First-principles data

α-quartz SiO$_{2}$ (No. 154), P substituting for Si complexed with a H interstitial defect, overall spin moment 0 μB when the defect charge is 0, 1 μB when it is -1; DFT-HSE06 (remark: one charge is never the lowest (negative U); one vibration describes it poorly; such values missed their lab check); Huang-Rhys parameter for charge state 0, from the relaxed geometry of charge state -1: 83; effective phonon energy ħΩ in charge state 0, along the 0/-1 configuration coordinate: 25 meV; effective phonon energy ħΩ in charge state -1, along the 0/-1 configuration coordinate: 36 meV; 0 K emission peak width (FWHM) for capture of a VBM hole by the -1 charge state: 0.66 eV